Q: What does optB88-vdW//rev-vdW-DF2 give for the reaction Ru(dmbd)(CO)3(g) + 3 HCHO(g) → Ru(s) + CH3CCH(g) + 3 C2H4(g) + 3 CO2(g) (dmbd: 2,3-dimethylbutadiene) (remark: this method missed its lab check, putting depositions too far uphill)?
A: The ΔE$_{el}$ for the reaction is -0.32 eV, the reaction Gibbs energy at 200 °C with all gaseous species at partial pressures of 1 bar is -2.31 eV, the reaction Gibbs energy at 300 °C with all gaseous species at partial pressures of 1 bar is -2.71 eV and the reaction Gibbs energy at 400 °C with all gaseous species at partial pressures of 1 bar is -3.11 eV.

Task: estimate the RPBE//rev-vdW-DF2 result for the reaction MoOF4(g) + 2 Al(CH3)3(g) → Mo(s) + 2 Al(CH3)F2(g) + CO(g) + 3 CH4(g) (remark: this method missed its lab check, putting depositions too far uphill).
Answer: ΔE$_{el}$ for the reaction -3.99 eV, reaction Gibbs energy at 200 °C with all gaseous species at partial pressures of 1 bar -5.65 eV, reaction Gibbs energy at 300 °C with all gaseous species at partial pressures of 1 bar -5.99 eV and reaction Gibbs energy at 400 °C with all gaseous species at partial pressures of 1 bar -6.32 eV